{"formula": "thortveitite-type indium digermanate", "xc": "PBE0", "calculated largest eigenvalue gap in the neighborhood of the Fermi level [eV]": 4.593, "calculated occupied-unoccupied gap [eV]": 4.593, "expt.": "band gap = 4.43 eV"}
{"formula": "ordered Cd0.75Zn0.25S", "sg": "P3m1, #156", "xc": "HSE03", "calculated largest eigenvalue gap in the neighborhood of the Fermi level [eV]": 2.075, "calculated occupied-unoccupied gap [eV]": 2.075}
{"formula": "ScGa3Al3N7", "sg": "R3m, #160", "case": "Zn substituting for Ga (site 2 of 3), 8.33% Zn", "xc": "SG4", "calculated largest eigenvalue gap in the neighborhood of the Fermi level [eV]": 1.201, "calculated occupied-unoccupied gap [eV]": 0.000}
{"formula": "Cs2K2CdP2", "sg": "R-3m, #166", "case": "neutral K antisite on the Cs site, 49-atom cell", "xc": "LDA", "calculated largest eigenvalue gap in the neighborhood of the Fermi level [eV]": 0.561, "calculated occupied-unoccupied gap [eV]": 0.561}
{"formula": "Ca4LuB3O10", "sg": "Cm, #8", "case": "neutral O vacancy defect (site 5 of 6), 36-atom cell", "xc": "PBEsol+D3(BJ)", "calculated largest eigenvalue gap in the neighborhood of the Fermi level [eV]": 2.354, "calculated occupied-unoccupied gap [eV]": 2.354}
{"formula": "Na4MgSi2Se6", "sg": "C2, #5", "case": "In substituting for Si, 1 in 4", "xc": "mBJ", "calculated largest eigenvalue gap in the neighborhood of the Fermi level [eV]": 2.299, "calculated occupied-unoccupied gap [eV]": 0.944, "expt.": "undoped Na4MgSi2Se6 (monoclinic, C2): band gap = 2.85 eV"}
{"formula": "In3Se2S", "sg": "P3m1", "case": "neutral Se-on-S antisite (site 2 of 2), 36-atom cell", "xc": "HSE06+D3(BJ)", "calculated largest eigenvalue gap in the neighborhood of the Fermi level [eV]": 1.276, "calculated occupied-unoccupied gap [eV]": 1.276}
{"formula": "Mg4Si4SeO11", "sg": "P1, #1", "case": "middle pair", "xc": "DD-RSH-CAM", "remark": "doubtful: the cells may differ in a second way, such as a distortion that only some of them made, so their differences needn't come from the stated change", "calculated largest eigenvalue gap in the neighborhood of the Fermi level [eV]": 5.268}